rev-vdW-DF2//r2SCAN+rVV10 gives the reaction GeH3C4H9(g) → GeH2C4H9* + H* (dissociative adsorption) at the two atoms of one dimer (bare Si and bare Si) on otherwise Cl-covered Si(001)-2×1 (2.36 nm² cell) (remark: r2SCAN+rVV10 missed its lab check on barriers) a barrier height referenced to the adsorbed state of 0.30 eV, a TS energy vs. separated reactants of -0.73 eV, a reverse reaction barrier of 1.48 eV and a maximum uphill energy along the reaction pathway, from any state to any later one of 0.30 eV.
r2SCAN-D4//PBE0-D3(BJ) gives the gas-phase reaction MoF2(OH)3 → MoF(OH)3 + F a ΔH_diss(298 K) of the bond of 463.8 kJ mol⁻¹.